Computed values

A surface Mo atom (bonded to H and 10 Mo, and to B of the adsorbate; level with the adsorbate-free surface's top heavy atom; one of 3 alike) beside intact adsorbed BH3 on bare Mo(110) (coverage 0.89 per nm²) was studied in r2SCAN on r2SCAN+rVV10 geometries, where its Bader charge of Mo (ground state) equals 0.18 e, its Bader charge of Mo (with the core hole, counting its charge) equals -0.28 e and its range of the initial-state Mo 3d5/2 shifts over the like atoms (highest less lowest) equals 0.09 eV. a single interstitial Mo atom in a-GeS2 (charge +1, mean over cells' lowest sites) was studied in r²SCAN (remark: a learned potential made the glass; the guest binds to a flaw of the glass in some cells), where its Bader charge of Mo equals 1.40 e and its net spin moment equals 3 μB. Mo migration by the vacancy mechanism in IrAl (space group Pm-3m) (on Ir's site, paired with a vacancy of Ir) was studied in r²SCAN (remark: a structure wasn't relaxed in its final electronic state), where its Bader charge of Mo (in the lowest state) equals -1.77 e, its magnetic moment of Mo (in the lowest state) equals 0 μB, its relaxation volume (in the lowest state) equals -3.3 Å³, its shortest Mo-Al distance (in the lowest state) equals 2.56 Å and its shortest Mo-Ir distance (in the lowest state) equals 3.05 Å.